First-principles data

ordered Ba0.2Sr0.8O(010) surface (Immm, no. 71) (7.8 Å thick film) was studied in PBE, where its electron affinity χ equals 1.11 eV. Within LDA, a sheet of HfSSe (P3m1) (1 layer) is found to have an electron affinity χ of 5.29 eV. Within PW91, a sheet of WSSe (P-3m1) (4 layers) is found to have an electron affinity χ of 4.23 eV. Na3PN2O6(010) surface (Imm2, no. 44) (15.7 Å thick film) was studied in HSE06@PBE, where its electron affinity χ equals 2.33 eV.